First-principles data

Q: What does AM05 give for RbAgF2 (R-3m)?
A: The calculated largest eigenvalue gap in the neighborhood of the Fermi level is 2.815 eV and the calculated HOMO-LUMO energy gap ΔEHL is 2.815 eV.

Task: estimate the hybrid DFT (HSE06) result for the point defect Vac_O^{0} (site 1 of 5) in calcium vanadium manganese oxide (Ca2VMnO7) (Cm) (33-atom cell).
Answer: calculated largest eigenvalue gap in the neighborhood of the Fermi level 2.766 eV, calculated HOMO-LUMO energy gap ΔEHL 2.766 eV, total magnetization of the cell 8 μB and largest local spin magnetic moment μ_spin 2.468 μB

Task: estimate the M06-SX result for the point defect Pt_Mg in chalcopyrite magnesium germanium phosphide (1 in 8) (remark: doubtful).
Answer: calculated largest eigenvalue gap in the neighborhood of the Fermi level 0.962 eV
Experimentally, undoped MgGeP2 (sphalerite, F-43m) has a band gap of 2.0 eV.

Q: What does DFT (r2SCAN) give for MgCdZn2Se4 (Pmm2)?
A: The calculated largest eigenvalue gap in the neighborhood of the Fermi level is 1.820 eV and the calculated HOMO-LUMO energy gap ΔEHL is 1.820 eV.